Calculated properties

LaIrGe2Si in I4mm was studied in MS0 (remark: doubtful: it includes the strain energy of another functional's geometry), where its enthalpy of formation equals -0.7 eV/atom.
Rh2AuAl in P4/mmm was studied in MS2 (remark: doubtful: it includes the strain energy of another functional's geometry), where its enthalpy of formation equals -0.4 eV/atom.
rhombohedral W$_4$Pt in R-3m was studied in DFT-r2SCAN, where its enthalpy of formation equals 0.2 eV/atom.
rhombohedral VW$_2$N$_3$ in R32 was studied in DFT-HSE06, where its enthalpy of formation equals -0.5 eV/atom.
Within DFT-HSE06, LaInSe2 in Pmn21 is found to have an enthalpy of formation of -1.5 eV/atom.
monoclinic TlInTi$_2$O$_7$ in C2 was studied in DFT-r2SCAN, where its enthalpy of formation equals -2.4 eV/atom.
layered perovskite Sr$_2$Nb$_2$O$_7$ in Cmc2$_1$ was studied in DFT (LDA) (remark: doubtful: it includes the strain energy of another functional's geometry), where its enthalpy of formation equals -3.2 eV/atom.
TiTa3C2P2 in P3m1 was studied in DFT-HSE06, where its enthalpy of formation equals -1.0 eV/atom.